DFT results

Calculations on ordered Sn0.3Ge0.7 [Imm2] with r²SCAN yield a lattice constant a of 4.196 Å, a lattice constant b of 4.211 Å and a lattice constant c of 29.88 Å.
With r²SCAN, we obtain for TiAu4Zn3 [P4/mmm] a lattice constant a of 4.508 Å and a lattice constant c of 6.299 Å.
With r²SCAN, we obtain for tungsten at the silicon position (W_Si) in Mn5Si3-type Y5Si3 (1 of 12 replaced) a lattice constant a of 8.449 Å, a lattice constant c of 6.401 Å, a mean distance from the doped site to its 11 nearest neighbours of 3.132 Å and a change in volume per atom of 0.069 %.
With HSE, we obtain for lead at the silicon position (Pb_Si) in MgCu2SiS4 [Pmn2_1] (1 of 4 replaced) a lattice constant a of 7.650 Å, a lattice constant b of 6.553 Å, a lattice constant c of 6.259 Å, a mean distance from the doped site to its 4 nearest neighbours of 2.488 Å and a change in volume per atom of 3.363 %.
Calculations on cadmium at the gold position (Cd_Au) in CaPdAu [C2/m] (1 of 12 replaced) with r²SCAN yield a lattice constant a of 9.560 Å, a lattice constant b of 5.535 Å, a lattice constant c of 5.576 Å, a mean distance from the doped site to its 6 nearest neighbours of 2.742 Å and a change in volume per atom of 0.592 %.
With r²SCAN, we obtain for Sb substituting for Sn in Sr2SnO4 [Pbam] (1 in 4) a lattice constant a of 6.101 Å, a lattice constant b of 10.11 Å, a lattice constant c of 3.398 Å, a mean distance from the doped site to its 6 nearest neighbours of 2.146 Å and a change in volume per atom of 1.053 %.
Calculations on lanthanum at the barium position (La_Ba) (10-fold site) in barium iridium trioxide [C2/c] (1 of 6 replaced) with r²SCAN yield a lattice constant a of 5.712 Å, a lattice constant b of 9.894 Å, a lattice constant c of 14.39 Å, a mean distance from the doped site to its 10 nearest neighbours of 2.721 Å and a change in volume per atom of -0.843 %.
With r²SCAN, we obtain for lead at the gallium position (Pb_Ga) (site 1 of 2) in Zn3Ga2Ge3N8 [Cmm2] (1 of 4 replaced) a lattice constant a of 6.405 Å, a lattice constant b of 6.457 Å, a lattice constant c of 9.262 Å, a mean distance from the doped site to its 4 nearest neighbours of 2.212 Å and a change in volume per atom of 3.537 %.